Calculated properties

Within r²SCAN, an O atom (bonded to 3 In and 1 Zn; 2.97 Å from the defect) at an O vacancy holding one H (charge +1; as H on metal; the missing O was bonded to 3 In and 1 Zn; nearest metals Zn at 1.8 Å, In at 2.1 Å, In at 2.5 Å, In at 2.6 Å and Zn at 3.6 Å) in amorphous In-Ga-Zn oxide (In:Ga:Zn = 3:1:2) (remark: such values missed their lab check; a learned potential made the glass) is found to have a quadrupole coupling C_Q of ¹⁷O of 1.69 MHz and a field-gradient asymmetry η of 0.78.
An O atom (bonded to 1 In, 1 Ga and 1 Zn; 2.84 Å from the defect) at an O vacancy holding two H (charge +2; as one H on metal and a hydroxyl; the missing O was bonded to 1 In, 2 Ga and 1 Zn; nearest metals Ga at 1.7 Å, Ga at 2.2 Å, In at 2.4 Å, Zn at 2.5 Å and Zn at 3.6 Å) in amorphous indium gallium zinc oxide with an atomic ratio of In:Ga:Zn = 1:2:1 was studied in r²SCAN (remark: such values missed their lab check; a learned potential made the glass), where its quadrupole coupling C_Q of ¹⁷O equals 4.95 MHz and its field-gradient asymmetry η equals 0.44.